Computed values

We ran r²SCAN+rVV10 on a surface Si atom (bonded to 4 Ni and Si, and to Ni of the adsorbate; level with the adsorbate-free surface's top heavy atom) beside reacted Ni(CO)4 (split into C3NiO3 (on Ni and Si) and CO (on Ni)) on bare, unpassivated NiSi(010) (space group No. 62, Pnma setting, b shortest) (coverage 0.89 per nm²) (remark: the thin slab distorts; the surface is metastable, as it has a lower form; other products may be lower) and found that its smallest bond length d(Si–Ni) is 2.33 Å, its largest bond length d(Si–Ni) is 2.39 Å, its d_Si-Si is 2.49 Å and its Si(surface)-Ni(adsorbate) bond distance is 2.25 Å.